## ferroelectric lithium tantalate, (11-20) biaxial strain, ε$_{∥}$ = +2.4%, ε$_{⊥}$ = 0
vdW-DF-cx results
average electron effective mass: 0.81 m_e

## Ga3AlP4 (space group R3m), at 4.5 GPa
PBE results
average electron effective mass: 0.40 m_e

## monoclinic ordered Ge$_{0.25}$Si$_{0.75}$O$_{2}$ (space group C2/m, No. 12), biaxial ε$_{∥}$ = -0.5%, (001) plane
PBE results
average electron effective mass: 0.44 m_e

## rhombohedral Cs$_{6}$OCl$_{4}$ (space group R-3c, No. 167), +2% strain along [0001], no Poisson relaxation
r2SCAN results
average electron effective mass: 0.43 m_e

## orthorhombic Cd$_{3}$CoS$_{4}$ (space group Amm2, No. 38)
PBE results
remark: doubtful
average electron effective mass: 2.73 m_e

## hexagonal ordered AlSe$_{0.5}$S$_{0.5}$ (space group P-6m2, No. 187)
PBE+D3(BJ) results
average electron effective mass: 0.68 m_e

## trigonal ordered Rb$_{0.5}$Li$_{0.5}$S (space group P3m1, No. 156)
r2SCAN results
average electron effective mass: 0.72 m_e

## monoclinic Na$_{3}$LiNb$_{4}$O$_{12}$ (space group C2, No. 5), biaxial ε$_{∥}$ = +1.5%, (001) plane
r2SCAN results
average electron effective mass: 3.54 m_e

## Ge2Sc2Te5 (space group P-3m1)
rev-vdW-DF2 results
average electron effective mass: 0.46 m_e

## FeGa3 (space group P42/mnm), +2.4% biaxial strain in the (001) plane, other dimensions held
r2SCAN results
average electron effective mass: 1.15 m_e

## Sn2S3Se, sheet
r2SCAN results
average electron effective mass: 0.36 m_e

## Cd5PbS6 (space group Cm)
PBE results
average electron effective mass: 0.30 m_e

## monoclinic Ga$_{5}$P$_{2}$As$_{2}$Sb (space group Cm, No. 8), (001) biaxial strain, ε$_{∥}$ = -4.5%, ε$_{⊥}$ = 0
PBEsol+D3(BJ) results
average electron effective mass: 0.34 m_e

## B1 rubidium bromide, P = 1 GPa
PBE+SOC results
average electron effective mass: 0.37 m_e

## hexagonal magnesium sulfide (MgS) (space group P6$_{3}$mc, No. 186), biaxial ε$_{∥}$ = -2.25%, (11-20) plane
AM05 results
average electron effective mass: 0.26 m_e

## InYAl2N4 (space group P3m1)
r2SCAN results
average electron effective mass: 0.23 m_e